Computed values

Task: estimate the r²SCAN+rVV10 result for (Be, Ge)-codoped w-AlN with Be on 8.33% and Ge on 8.33% of cation sites (stress-free, one quasi-random Al40Be4Ge4N48 cell).
Answer: effective coordination number of aluminum 4.0, average length of bonds to Al 1.883 Å, effective coordination number of beryllium 4.0, average length of bonds to Be 1.821 Å, effective coordination number of germanium 4.0 and average length of bonds to Ge 1.869 Å

Task: estimate the r²SCAN+rVV10 result for wurtzite-structure AlN with 33.3% of its cation sites occupied by Gd ((0001) film at -3% biaxial strain, one quasi-random Al32Gd16N48 cell).
Answer: effective coordination number of aluminum 3.9, average length of bonds to Al 1.903 Å, effective coordination number of gadolinium 4.0, average length of bonds to Gd 2.241 Å, effective coordination number of nitrogen 3.3 and average length of bonds to N 1.944 Å

Q: What does r²SCAN+rVV10 give for Al,Ce-codoped polar orthorhombic (Pca2_1) Hf<sub>0.5</sub>Zr<sub>0.5</sub>O<sub>2</sub> with Al on 6.25% and Ce on 3.12% of the cation sites and compensating vacancies on 1.56% of the O sites (stress-free, one quasi-random Zr15Hf14Al2CeO63 cell)?
A: The effective coordination number of aluminum is 5.7, the average length of bonds to Al is 1.957 Å, the effective coordination number of hafnium is 6.5, the average length of bonds to Hf is 2.120 Å, the effective coordination number of zirconium is 6.6 and the average length of bonds to Zr is 2.140 Å.

Q: What does r²SCAN+rVV10 give for (Mg, Hf) co-doped layered hexagonal AlN with 16.7% Mg and 16.7% Hf on the cation sites, layers held flat (stress-free, one quasi-random Al32Mg8Hf8N48 cell)?
A: The effective coordination number of aluminum is 4.5, the average length of bonds to Al is 1.965 Å, the effective coordination number of magnesium is 4.8, the average length of bonds to Mg is 2.099 Å, the effective coordination number of hafnium is 4.8 and the average length of bonds to Hf is 2.083 Å.

Task: estimate the r²SCAN+rVV10 result for wurtzite AlN with Zn on 12.5% of the cation sites and Mo on 4.17% of the cation sites (stress-free, one quasi-random Al40Zn6Mo2N48 cell).
Answer: effective coordination number of aluminum 3.9, average length of bonds to Al 1.886 Å, effective coordination number of zinc 3.9, average length of bonds to Zn 2.020 Å, effective coordination number of molybdenum 3.9 and average length of bonds to Mo 1.867 Å

Task: estimate the r²SCAN+rVV10 result for wurtzite-structure AlN with 8.33% of its cation sites occupied by B ((0001) film at -3% biaxial strain, one quasi-random Al44B4N48 cell).
Answer: effective coordination number of aluminum 4.0, average length of bonds to Al 1.854 Å, effective coordination number of boron 3.9, average length of bonds to B 1.630 Å, effective coordination number of nitrogen 3.8 and average length of bonds to N 1.822 Å

Q: What does r²SCAN+rVV10 give for wurtzite-structure Al<sub>0.83</sub>Sc<sub>0.17</sub>N with 4.17% of its cation sites occupied by La (stress-free, one quasi-random Al38Sc8La2N48 cell)?
A: The effective coordination number of aluminum is 4.0, the average length of bonds to Al is 1.906 Å, the effective coordination number of lanthanum is 4.0, the average length of bonds to La is 2.300 Å, the effective coordination number of scandium is 4.0 and the average length of bonds to Sc is 2.072 Å.

Q: What does r²SCAN+rVV10 give for rock-salt Al<sub>0.75</sub>Sc<sub>0.25</sub>N doped with 12.5 at.% Lu (cation basis) (stress-free, one quasi-random Al30Sc12Lu6N48 cell)?
A: The effective coordination number of aluminum is 5.7, the average length of bonds to Al is 2.078 Å, the effective coordination number of scandium is 5.9, the average length of bonds to Sc is 2.181 Å, the effective coordination number of lutetium is 5.9 and the average length of bonds to Lu is 2.230 Å.

Q: What does r²SCAN+rVV10 give for tetragonal (P42/nmc) Hf0.5Zr0.5O2 with Al on 6.25% of the cation sites and compensating vacancies on 1.56% of the O sites (clamped to the polar phase's (111) plane at -3% biaxial strain, in its own lowest orientation, one quasi-random Hf15Zr15Al2O63 cell) (remark: the tetragonal cell is distorted, and is tetragonal only on average)?
A: The effective coordination number of aluminum is 4.2, the average length of bonds to Al is 1.846 Å, the effective coordination number of hafnium is 6.2, the average length of bonds to Hf is 2.115 Å, the effective coordination number of zirconium is 6.4 and the average length of bonds to Zr is 2.133 Å.

Task: estimate the r²SCAN+rVV10 result for (Mg, Mo)-codoped w-AlN with Mg on 25% and Mo on 8.33% of cation sites (stress-free, one quasi-random Al32Mg12Mo4N48 cell).
Answer: effective coordination number of aluminum 3.8, average length of bonds to Al 1.888 Å, effective coordination number of molybdenum 3.9, average length of bonds to Mo 1.865 Å, effective coordination number of magnesium 3.8 and average length of bonds to Mg 2.049 Å

Q: What does r²SCAN+rVV10 give for Al-doped monoclinic ZrO<sub>2</sub> (P21/c) with Al on 6.25% of cation sites and charge-compensating vacancies on 1.56% of O sites (clamped to the polar phase's (001) plane at -1% biaxial strain, in its own lowest orientation, one quasi-random Zr30Al2O63 cell)?
A: The effective coordination number of aluminum is 5.2, the average length of bonds to Al is 1.918 Å, the effective coordination number of zirconium is 6.5, the average length of bonds to Zr is 2.125 Å, the effective coordination number of oxygen is 3.3 and the average length of bonds to O is 2.111 Å.

Q: What does r²SCAN+rVV10 give for wurtzite AlN with Y on 8.33% of the cation sites ((0001) film at +3% biaxial strain, one quasi-random Al44Y4N48 cell)?
A: The effective coordination number of aluminum is 4.0, the average length of bonds to Al is 1.925 Å, the effective coordination number of yttrium is 4.3, the average length of bonds to Y is 2.234 Å, the effective coordination number of nitrogen is 3.8 and the average length of bonds to N is 1.934 Å.